Simulation summary

1. Mg₃AuAl₄(HPO₄)₄(PO₄)₄·8H₂O (P1, #1): r2SCAN meta-GGA (remark: the magnetic order is undecided) maximum on-site magnetic moment 0.56 μ_B, net magnetization 0.02 T, energy of the lowest non-ferromagnetic order relative to the ferromagnetic state 0.0 meV per magnetic atom
2. Lu₁₁Y₁₂PdO₂₄(O₂)₁₂ (Cm, #8): r2SCAN meta-GGA (remark: the magnetic order is undecided) maximum on-site magnetic moment 1.51 μ_B, net magnetization 0.04 T, energy of the lowest non-ferromagnetic order relative to the ferromagnetic state 0.0 meV per magnetic atom